one Mg atom on free-standing monolayer 1H-WSe2 with one Se vacancy in the upper face; rev-vdW-DF2 on r2SCAN+rVV10 geometries (remark: the same calculation in r2SCAN+rVV10 missed its lab check); adsorption energy at the most stable site, relative to the isolated atom (positive = bound) 0.95 eV; most favourable site energy, adatom on the perfect sheet taken as zero -0.70 eV